Computed values

Compound & Space group & Case & Functional & Remark & Result \\
\hline
perovskite-type CaTiO₃ in which zirconium replaces 5 of the titanium atoms in 8 formula units & - & one special quasirandom structure, stress-free, space group P1, pseudo-cubic axes ordered a ≤ b ≤ c & r2SCAN+rVV10 & not checked against measurements; includes local shifts around the defects & mean Ti polar displacement along the a axis 0.000 Å; average polar shift of Ti in the b direction 0.081 Å; mean polar displacement Δ_Ti along c 0.079 Å \\
restructured a-HfO₂ with F after substituting 2 F for each of 2.5 O atoms per nm² & - & surface unit cell of 1.20 nm² & r2SCAN+rVV10 & a rebuilt layer, which a real surface needn't reach; one patch of a glass that a learned potential made; the slab may be too thin & back-bond scission count per cell 5 \\
Si-Si bond breaking by HF in the presence of H₃O⁺ in water for silicon modeled as a Si(SiH₃)F₂-SiH₃ cluster & - & extra explicit H2O: 3, etchant: 1 M and preassociated, path: direct, adduct-free, not the lowest found & PBE0-D3(BJ)/SMD//B3LYP-D4 & this method missed its lab check & activation free energy at 25 °C (largest rise from the reactants or any earlier minimum) 122.0 kJ mol⁻¹ \\
ordered Hf₀.₅Zr₀.₅O₂ & Cmmm & Al_Zr & DD-RSH-CAM & this method missed its lab check & (+3/+2) thermodynamic transition level above the valence band edge 1.25 eV; (+3/+2) thermodynamic transition level below the conduction band edge 5.20 eV; (+2/0) thermodynamic transition level above the valence band edge 1.49 eV; (+2/0) thermodynamic transition level below the conduction band edge 4.96 eV; (0/-1) thermodynamic transition level above the valence band edge 1.74 eV; (0/-1) thermodynamic transition level below the conduction band edge 4.71 eV \\
amorphous InGaZnO4 (cooled at 270 K/ps) & - & O atom (bonded to 1 In and 2 Ga; 3.86 Å from the defect) at interstitial H (charge -1; as a hydroxyl; nearest metals Ga at 2.5 Å, In at 2.7 Å, Zn at 3.0 Å, In at 3.4 Å and In at 3.5 Å) & r²SCAN & not checked against measurements; a learned potential made the glass; it may ionize in a larger cell; metals trap two of the electrons, and in HSE06 such forms are almost never as stable as charge +1; without the cell's charged background, about 0.2 eV higher per unit of positive charge; with the core hole its sign may differ & initial-state O 1s core-level binding energy shift relative to the O average in the defect-free film 0.21 eV; initial-state O 1s core-level binding energy shift relative to the same atom in the defect-free structure 0.00 eV \\
amorphous SiOCN with 11% H (modelled as Si40O40N18C10H14) & - & one Ar atom, at one cell's lowest site, centred 2.72 Å from the nearest atom of the undisturbed glass, closest contact Ar to H 2.73 Å, at rest & r2SCAN+rVV10 & the glass is a bond-switching model & rigid-host harmonic ω_max of the guest 70 1/cm; ω_harm of the guest (2nd highest mode, fixed host) 40 1/cm \\
reaction HMe-amd* → Me-amd* + H* on Al/Rh-terminated RhAl(110) & - & HMe-amd: N,N'-dimethylacetamidine, Me-amd: N,N'-dimethylacetamidinate & RPBE//rev-vdW-DF2 & not checked against measurements & reaction energy at infinite separation of the adsorbed species -0.79 eV \\
a free-standing (111) film of 5 cation layers cut from monoclinic (P21/c) ZrO2 & - & at +3% biaxial strain, bare & r2SCAN+rVV10 & not checked against measurements & bulk stress σ_xx at the same strain (x along the 7.55 Å in-plane cell edge, tension positive) 9.82 GPa; in-plane σ_bulk perpendicular to the 7.55 Å cell edge at the same strain (σ > 0 in tension) 6.67 GPa; unsigned in-plane shear stress of the strain-matched bulk in the direction of the 7.55 Å cell edge 0.98 GPa; surface stress f_xx (x along the 7.55 Å cell edge, tensile > 0) 3.03 N/m; surface stress perpendicular to the 7.55 Å cell edge (tensile positive) 1.70 N/m; surface shear stress magnitude along the 7.55 Å cell vector 0.46 N/m \\
yttrium cobalt silicide YCoSi₂ & Cmcm & r²SCAN geometry, c < a < b setting & r2SCAN with spin–orbit coupling + Boltzmann transport with a constant mean free path & the same calculation in r2SCAN missed its lab check; so anisotropic that a polycrystal's value can lie far from the mean & Hall carrier density at 295 K from the absolute value of the average Hall coefficient 3.72 ×10²² cm⁻³; Hall mobility at 295 K divided by the mean free path in nm 1.31 cm²/(V s) \\
gaseous trichloro(propyl)silane (Si(nPr)Cl3) & - & Si atom (bonded to C and 3 Cl), isolated, in vacuum & RPBE ΔSCF on r2SCAN+rVV10 geometries & - & Si 2p3/2 photoelectron peak position on a vacuum-referenced binding-energy scale calibrated with one experimental line 108.68 eV; Si 2p3/2 core-level shift with respect to Si bound to 4 H atoms in gaseous SiH₄ 1.58 eV \\
P21/c-Hf₀.₅Zr₀.₅O₂ & - & lattice-matched to the polar phase's (001) plane under -1% biaxial strain, own minimum-energy orientation, cation disorder from a single Hf₁₆Zr₁₆O₆₄ SQS & LDA & not checked against measurements & total energy relative to the ferroelectric orthorhombic (Pca2_1) film -36.1 meV per formula unit \\
first transition state for Si-N bond cleavage in the silicon nitride cluster model Si(NHSiH₃)F₂-NHSiH₃ by H₃PO₄ in water & - & 3 further explicit waters, etchant at 1 mol/L, associative path; at this point: Si-O forms & B3LYP-D4/C-PCM & - & interatomic distance r(Si-N) for the bond to the departing group 1.695 Å; absolute value of the imaginary frequency 93 1/cm; Si···O distance for the bond being formed 2.364 Å; ∠(forming bond, bond to LG) 81 ° \\
cyclo[CH(SiCl)CHCHCHCH](a) → Cp(a) + SiCl(a) step on a TaSi₂(101̄2) slab with Si termination & - & - & optB88-vdW//rev-vdW-DF2 & not checked against measurements & reaction energy at infinite separation of the adsorbed species -0.04 eV \\
Cs adatom on a free-standing 1H-MoS₂ monolayer with two neighbouring V_S2 column vacancies, top and bottom S missing in each & - & relaxed adsorbed position, 77 atoms per periodic cell of the sheet & HSE06+rVV10 on r2SCAN+rVV10 geometries & - & ε_HOMO relative to E_vac on the atom's side -5.08 eV; E_LUMO vs. vacuum level on the side with the atom -3.89 eV \\
the reaction Si2H6* + F* → SiH3SiH2* + HF* on Mo(110) precovered with 10.7 F per nm² & - & 1.12 nm² cell & harmonic transition-state theory on rev-vdW-DF2 & this method missed its lab check on clean surfaces' barriers; the layer rearranges into a higher form than its reference, and a lower one may exist; an adsorbed state may be short-lived; it may split as it lands; the layer has a lower arrangement that the search missed; a lower minimum lies just before the saddle & log10 of the site-normalized forward rate constant in s⁻¹ at unit coverages, 200 °C 3.2; log10 of the site-normalized forward rate constant in s⁻¹ at unit coverages, 300 °C 4.8; log10 of the site-normalized forward rate constant in s⁻¹ at unit coverages, 400 °C 5.9 \\
GaN (wurtzite), Mg content 25% and Ti content 25% of cation sites & - & σ = 0, monodomain, single SQS configuration, Ga₂₄Mg₁₂Ti₁₂N₄₈ & LDA & not checked against measurements & 33 component of the piezoelectric stress tensor e 1.45 C/m2; 31 component of the piezoelectric stress tensor e -0.48 C/m2; 15 component of the piezoelectric stress tensor e -0.24 C/m2; piezoelectric stress constant e31,f of a clamped thin film -1.20 C/m2 \\
CH₃NH₂(a) → CH₃NH(a) + H(a) on the (110) face of CsCl-prototype RuSi terminated by both Ru and Si & - & - & optB88-vdW//rev-vdW-DF2 & the same calculation in rev-vdW-DF2 missed its lab check & activation energy from the adsorbed reactant 1.24 eV; E_TS relative to the gas-phase reactant 0.08 eV \\
gaseous TiCl2(NH3) & - & name: amminedichlorotitanium & PBE0-D3(BJ)//ωB97X-D3(BJ) & the singlet is spin-contaminated, so the true gap is probably about twice this & ΔE_elec(singlet − triplet) 0.38 eV \\
EI fragmentation GaBr₃(C₂H₄) + e⁻ → [C₂H₄]⁺ + GaBr₃ + 2e⁻ (gas phase) & - & - & r2SCAN-D4//ωB97X-D3(BJ) & not checked against measurements & minimum energy thermochemically required for the reaction at 0 K 10.58 eV \\
In-Ga-Zn oxide (amorphous, 1:3:6 metal atomic ratio) & - & Zn atom (neighbours O at 2.01, 2.08 and 2.11 Å; H at 1.70 Å; nearest metal Ga at 2.97 Å; 1.7 Å from the defect) at interstitial H (charge -1; as H on metal; nearest metals Zn at 1.7 Å, Zn at 1.7 Å, Zn at 2.9 Å, Ga at 3.0 Å and Zn at 3.3 Å) & HSE06 ΔSCF on r2SCAN geometries & not checked against measurements; a learned potential made the glass; usually not the lowest form at this charge; includes a lasting rearrangement of the glass; without the cell's charged background, about 0.2 eV higher per unit of positive charge & E_B(Zn 2p) − ⟨E_B(Zn 2p, defect-free film)⟩ 0.69 eV \\
clean (0001) facet of Ru & - & TiCl4 adsorbed on a full inhibitor layer of bis(dimethylamino)dimethylsilane (bound by SiMe2(NMe2)2 → SiC6H17N2* + ½ H2; 1.9 per nm²), 1.57 nm² surface unit cell & r2SCAN+rVV10 & it binds more strongly between the inhibitors; the adsorbed precursor is ionized, so this holds only at about one per cell & nearest-neighbour distance from the molecule's Cl to inhibitor H 2.76 Å; z-position of the precursor Ti relative to the top heavy atom of the undisturbed layer 1.3 Å; net molecular charge in the adsorbed state (Bader partitioning) -0.58 e \\
In-Ga-Zn oxide (amorphous, 4:1:1 metal atomic ratio) & - & In atom (bonded to 6 O; 3.97 Å from the defect) at interstitial H (charge -1; as a hydroxyl; nearest metals Ga at 2.5 Å, Zn at 2.7 Å, In at 2.7 Å, Zn at 3.1 Å and In at 3.2 Å) & r²SCAN & such values missed their lab check, which had only other elements; a learned potential made the glass; it may ionize in a larger cell; metals trap two of the electrons, and in HSE06 such forms are almost never as stable as charge +1 & ¹¹⁵In NMR quadrupolar coupling parameter C_Q -231 MHz; asymmetry η_Q of the quadrupole coupling tensor 0.81 \\
β-silicon nitride & P6₃/m & Au_Si, charge -2, spin 1/2, about C1 symmetry, nucleus: N with 2 Si at 1.65 Å and 1 Au at 2.06 Å, 2.06 Å from the atom with the most spin & PBEsol on HSE06 geometries & - & a_iso(¹⁴N) 3.91 MHz; b(¹⁴N) in A∥ = a + 2b 3.83 MHz; ¹⁴N nuclear quadrupole coupling constant -1.07 MHz; Voronoi spin population of the atom 0.075 electrons \\
clean (110) facet of W & - & reaction HfCp(NMe2)3 → Hf(C5H5)(NMe2)2* + NMe2* (HfCp(NMe2)3 = (cyclopentadienyl)tris(dimethylamido)hafnium) at a full inhibitor layer of N,N-dimethylaniline (bound by PhNMe2 → C8H10N* + ½ H2; 2.0 per nm²), A = 1.48 nm², P = 10 Pa & transition-state theory on r2SCAN+rVV10 & not checked against measurements; from a constrained structure, not a true saddle; with estimated vibrations & log10 A (s⁻¹), reaction from the adsorbed state, 250 °C 8.2; log10(k/s⁻¹) from the adsorbed state at 250 °C -55.5 \\
clean C54-TiSi₂(001) & - & reaction Hf(NMe2)4 → Hf(NMe2)3* + NMe2* (Hf(NMe2)4 = tetrakis(dimethylamido)hafnium), 1.57 nm² surface unit cell & r2SCAN+rVV10 & this method missed its lab check on barriers; the slab has a lower form & E_a from the adsorbed state 0.66 eV; energy of the transition state with respect to the separated reactants -2.82 eV \\
wurtzite GaN with In on 16.7% of the cation sites & - & (0001) film at -1% biaxial strain, one quasi-random Ga40In8N48 cell & GGA-PBEsol & not checked against measurements & a-axis lattice constant 3.208 Å; lattice constant c 5.300 Å \\
Sb substituting for Si at the coincidence interface of tetragonal MoSi2(110) with β-Si3N4(0001) & - & one impurity atom per 0.53 nm², near-coincidence match of 3:1 surface cells, in-plane rotation 29.9°, misfit accommodated by straining Si₃N₄ 3.1% and 2.8% & r²SCAN & not checked against measurements; an idealized interface, with no sites tried inside the Si3N4 & minimum segregation energy over all sites, relative to a substitutional site in bulk MoSi₂ (negative if bound) -1.51 eV \\
Al-substituted 4H-SiC (P63mc, 6.25% of C atoms replaced, dopant density 3.0×10²¹ cm⁻³) & - & periodically repeated neutral dopants, h site coordinated by 4 Si, r2SCAN lattice constants of the pristine host, site symmetry 3m, no SOC & LAK on r2SCAN geometries & not checked against measurements; another form is close in energy, and other methods may prefer it & band velocity relative to the undoped band's (corrected for the array's band folding, valence band, at the level that one hole per dopant would reach) 0.76; spectral weight remaining in the unfolded VB where the Fermi level would lie for one hole per dopant 64 %; share of the band on Al (valence band, at the level that one hole per dopant would reach) 0.2 %; share of the band on the replaced atom before doping (valence band, at the level that one hole per dopant would reach) 4.6 % \\
an isolated pair of neutral Ga and Pb atoms & - & lowest electronic state found, the interaction energy over the bare nuclei's repulsion & scalar-relativistic r2SCAN & not checked against measurements & screening function at an interatomic distance of 0.35 Å 0.0843; screening function at an interatomic distance of 0.4 Å 0.0664; screening function at an interatomic distance of 0.45 Å 0.0529; screening function at an interatomic distance of 0.5 Å 0.0420; screening function at an interatomic distance of 0.6 Å 0.0266; screening function at an interatomic distance of 0.7 Å 0.0176 \\
bare Ge(100) surface with buckled (asymmetric) dimers ordered p(2×2) & - & reaction Hf(NMe2)3* → Hf(NMe2)2* + NMe2* (further dissociation; following Hf(NMe2)4 → Hf(NMe2)3* + NMe2*; the grafted Hf is bonded to three Ge of the surface), surface cell area 1.28 nm² & r2SCAN+rVV10 & not checked against measurements & E_a (relative to an intermediate) 2.22 eV; reverse barrier height E_b,rev 0.13 eV \\
amorphous In2O3 & - & In atom (bonded to 6 O; 3.24 Å from the defect) at interstitial H (charge -1; as a hydroxyl; nearest metals In at 2.6 Å, In at 2.7 Å, In at 3.0 Å, In at 3.2 Å and In at 3.2 Å) & r²SCAN & not checked against measurements; a learned potential made the glass; it may ionize in a larger cell; metals trap two of the electrons, and in HSE06 such forms are almost never as stable as charge +1; includes a lasting rearrangement of the glass; without the cell's charged background, about 0.2 eV higher per unit of positive charge; with the core hole its sign may differ & initial-state In 1s core-level binding energy shift relative to the In average in the defect-free film -0.10 eV; initial-state In 1s core-level binding energy shift relative to the same atom in the defect-free structure 0.05 eV \\
sinoite (disilicon dinitride oxide) & - & Hᵢ-P_Si pair, net charge 0 e & r²SCAN & - & net atomic charge from Bader analysis for one N atom 4.2 Å from the center of the defect -2.31 e \\